Simulation summary

Within HSE06 on r2SCAN+rVV10 geometries, a polar o-phase (Pca21) ZrO2 (100) film with 4 layers of metal ions and vacuum on both sides (c as the polar axis, unpassivated) (remark: not checked against measurements; it may have no barrier to the lower form; only metastable; the k-mesh can miss a band edge) is found to have an E_vac − E_CBM(bulk) at the surface with the higher vacuum level of 3.34 eV and an electron affinity χ of the lower-E_vac face, referenced to the bulk conduction band minimum of 2.96 eV.
Within HSE06 on r2SCAN+rVV10 geometries, a polar o-phase (Pca21) HfO2 (100) film with 4 layers of metal ions and vacuum on both sides (polar axis along c, 2 O per surface replaced by 2 F each, per 25 Å² cell) (remark: not checked against measurements; the k-mesh can miss a band edge) is found to have an electron affinity from the bulk CBM, averaged over both surfaces of 4.21 eV.
Within HSE06 on r2SCAN+rVV10 geometries, a free-standing (100) film of 6 cation layers cut from polar orthorhombic (Pca21) Hf0.5Zr0.5O2 (polar axis c, Hf and Zr in alternate planes, with 3 H2O taken up on each face per 26 Å² cell) (remark: not checked against measurements; some molecules are loosely bound and turn easily; sensitive to the arrangement of H; the k-mesh can miss a band edge) is found to have an EA (bulk band edge, positive polar face) of 0.38 eV and an electron affinity χ of the negatively poled surface, referenced to the bulk conduction band minimum of 1.71 eV.